Calculated properties

When tetragonal ordered CdS0.5Te0.25Se0.25 (I-4, tetragonal) is calculated with DFT-PBEsol, the mh* (harmonic average over directions) is 0.205 m₀, the Hill-averaged shear modulus GH is 15.91 GPa, the isotropic Young's modulus in the Voigt–Reuss–Hill (VRH) scheme is 43.44 GPa, the highest phonon frequency at q = 0 for the cell used in the calculation is 273.8 1/cm, the formation energy referenced to the I-42d phases of Cd2SSe and Cd2STe is 4.420 meV per atom and the VRH Poisson's ratio is 0.365.
We ran DFT-PBEsol on monoclinic ordered Cd0.8Zn0.2S0.2Te0.4Se0.4 (C2, monoclinic) and found that its mh* (harmonic average over directions) is 0.151 m₀ and its formation energy referenced to the Imm2 phases of Cd4ZnSTe4 and Cd4ZnSSe4 is 7.192 meV per atom.
When monoclinic Cu2CdGeSTe3 (Cm, monoclinic) is calculated with r2SCAN+D3(BJ) (remark: doubtful: the gap is so narrow that the bands may be inverted), the mh* (harmonic average over directions) is 0.171 m₀.
When orthorhombic ZnAg2SiS4 (Fmm2, orthorhombic) is calculated with HLE17 (remark: doubtful), the mh* (harmonic average over directions) is 1.302 m₀.
We ran rVV10 on a 2D sheet of triclinic HgTeCl (P-1, triclinic) (number of layers: 3) and found that its mh* (harmonic average over directions) is 0.202 m₀.
We ran r2SCAN+D3(BJ) on a 2D sheet of monoclinic MgVI4 (P2/m, monoclinic) (1 ML) and found that its mh* (harmonic average over directions) is 2.858 m₀ and its highest spin moment of any atom is 2.798 μB.
We ran r2SCAN+D3(BJ) on Cs2SbOF5 (I4mm) (remark: doubtful) and found that its mh* (harmonic average over directions) is 3.157 m₀.
When monoclinic ordered MoS0.5SeTe0.5 (Cm, monoclinic) is calculated with rVV10, the mh* (harmonic average over directions) is 1.153 m₀, the Hill-averaged shear modulus GH is 29.03 GPa, the isotropic Young's modulus in the Voigt–Reuss–Hill (VRH) scheme is 72.11 GPa and the VRH Poisson's ratio is 0.242.